Calculated properties

Compound; Space group; System; Method; Result
CuAuGeSe3; Cc; -; r2SCAN+rVV10; energy of formation -0.15 eV per atom
half-Heusler YPtBi; -; -; r2SCAN+D4; energy of formation -1.16 eV per atom
Co3AlTiO8; R-3m; (10-14) surface plane, spin polarization neglected; r²SCAN; surface energy 1.59 J/m²
Fe8Al; R-3; (22-43) surface plane; r²SCAN; surface energy 2.37 J/m²
Ag2CuO(SeO3); P-1; -; r2SCAN+rVV10; "density 6.14 g/cm³; energy above competing phases 95 meV/atom; cohesive energy 3.62 eV/atom; states at Fermi level 0.11 per eV per atom"
NaAgMoO4; Imma; -; HSE06; volume 14.2 Å³ per atom
KSr5Ti4NbVN12; P4mm; -; r²SCAN; "density 4.63 g/cm³; cohesive energy 5.49 eV/atom; states at Fermi level 0.081 per eV per atom"
Li2FeTe2; C2/m; -; r²SCAN; net moment 0.00 μB per atom
Na2HgTe2; I-42d; (110) surface plane; r2SCAN+rVV10; ionization potential 5.19 eV
MnFe6In4SnO18; P312; -; r2SCAN+U; "density 5.94 g/cm³; energy above competing phases 22 meV/atom"
FePd2ZnP; P4/nmm; -; r²SCAN; net moment 0.00 μB per atom
SiONH; P-62c; -; r2SCAN+rVV10; theoretical band gap 4.42 eV
CaMoFe; P21/m; -; r²SCAN; "largest atomic moment 2.81 μB; magnetisation 0.00 T; size of the spin polarisation at Fermi level 0.00 %; lead of parallel spins over the best other order -45 meV per magnetic atom"
YCu3CrTc3O12; R-3; -; r2SCAN+U+rVV10; density 6.57 g/cm³
SrInRuO5; P21/c; -; r²SCAN; theoretical band gap 1.13 eV
Ti2RuO6; Cmmm; -; r2SCAN+U; "gain of the lowest order found, collinear or not, over the try's own 0.0 meV per magnetic atom; gain of a non-collinear order with the crystal held 0.0 meV per magnetic atom; gain of a non-collinear order over the lowest collinear one 0.0 meV per magnetic atom; gain of a non-coplanar order over the lowest flat or collinear one 0.0 meV per magnetic atom; magnetisation with spins free to turn 0.00 T; net moment per magnetic atom with spins free to turn 0.00 μB"